Formula; Space group; System; Theory; Remark; Result; experiment
ordered Ge0.75Si0.25O2; No. 148; (0001) plane strained biaxially by +1.2%; optB88-vdW; -; calculated direct band gap 1.478 eV; -
ordered As2Se0.5S0.5; No. 164; -; MACE-MPA-0 (machine-learned potential); doubtful: it includes the strain energy of another functional's geometry; formation energy from the elements 0.0 eV per atom; -
NaH2PO3Te; Cm; -; MACE-MPA-0 (machine-learned potential); doubtful: it relaxed to a cell whose proportions differ from the given one's by over 8%; "Hill-averaged shear modulus GH 11.45 GPa; aggregate Young's modulus Y (VRH) 28.71 GPa; Voigt-Reuss-Hill Poisson ratio ν_VRH 0.254; longitudinal wave velocity of the polycrystalline aggregate 3.445 km s⁻¹; polycrystalline transverse sound velocity 1.979 km s⁻¹; elastic Debye temperature θD 257.4 K"; -
GaIn6P7; No. 160; (0001) plane strained biaxially by -0.8%; GGA-PBEsol; -; me* 0.06 mₑ; -
CdHgZnTe3; No. 156; -; Stillinger-Weber (force field); -; "elastic stiffness coefficient c44 14.57 GPa; Voigt-Reuss-Hill Poisson ratio ν_VRH 0.329; longitudinal wave velocity of the polycrystalline aggregate 3.262 km s⁻¹; polycrystalline transverse sound velocity 1.646 km s⁻¹; elastic Debye temperature θD 173.3 K"; -
ferroelectric lithium niobate; No. 161; initialized in the R3c phase; HSE06@PBE; -; calculated direct band gap 5.511 eV; smallest direct gap = 4.3 eV (single crystal, 298 K, direct transition)
Al2B4N3P3; No. 8; (001) plane strained biaxially by -1%; DFT-LDA; -; density of states within about 0.4 eV of the Fermi energy 0.090 states/eV per atom; -
PtCu3Al8; No. 21; -; PET-OMat-S (machine-learned potential); -; volume per atom 15 Å^3/atom; -
Ti2GeO6; No. 21; -; rigid-ion Morse (force field); -; lowest Γ-point phonon frequency excluding acoustic modes (imaginary reported as negative) 13.18 cm-1; -
AlBN2; R3m; +2% biaxial strain in the (0001) plane; GGA-PBEsol; -; strain perpendicular to the (0001) plane -0.594 %; -
ThGeTe; I4/mmm; -; AM05; -; volume per atom 26 Å^3/atom; -
MnVO4; Cmmm; +1% biaxial strain in the (001) plane; GGA-PBE; -; "unit cell dimension a 6.418 Å; lattice parameter b 6.500 Å; unit-cell parameter c 2.842 Å; ρ 4.759 g/cm^3; average nearest-neighbor distance ⟨dNN⟩ 1.908 Å; minimum first-shell coordination distance d_min of V 1.910 Å"; -
Ca3CdO4; Cmmm; -; HSE06@PBE; -; calculated band gap Eg 4.2 eV; -
Mo3InTe3; No. 176; -; PET-OMAD-S (machine-learned potential); without LO-TO splitting; top zone-centre optical mode 267 cm-1; -
ordered Mg0.5Cd0.5GeP2; No. 82; -; vdW-DF; -; direction-averaged hole mass mh (harmonic mean) 0.266 mₑ; -
Si3Ge3N8; Cc; -; GGA-PBEsol; -; "minimum first-shell coordination distance d_min of Si 1.713 Å; longest center-to-vertex distance in the Si coordination polyhedron 1.765 Å"; -
carbon dioxide; No. 15; -; r2SCAN meta-GGA; -; me* 0.97 mₑ; -
Pt3Zn3AlGe; No. 38; -; GGA-PBE; -; formation energy from the elements -0.4 eV per atom; -
cesium sulfide; No. 194; in the Cs2Se lattice; PBE+D3; -; calculated band gap Eg 1.7 eV; -
Zr3Mo2AlN6; No. 156; uniaxially strained by -1.5% along [0001]; GGA-PBE; -; density of states within about 0.4 eV of the Fermi energy 0.363 states/eV per atom; -
Ir2GaSn; No. 187; -; GGA-PBE; -; "ρ 13.00 g/cm^3; average nearest-neighbor distance ⟨dNN⟩ 2.619 Å; unit cell dimension a 3.856 Å; unit-cell parameter c 5.685 Å; average distance from the Sn site to its 6 nearest neighbors 2.688 Å"; -
WNi2Al; No. 225; under an applied pressure of 16 GPa; GGA-PBEsol; without LO-TO splitting; top zone-centre optical mode 347 cm-1; -
B2 AuMg; -; -; SevenNet-l3i5 (machine-learned potential); -; "longitudinal wave velocity of the polycrystalline aggregate 3.090 km s⁻¹; polycrystalline transverse sound velocity 0.944 km s⁻¹; elastic Debye temperature θD 121.9 K"; -
B6PN5; No. 157; -; PBE0; -; calculated direct band gap 5.487 eV; -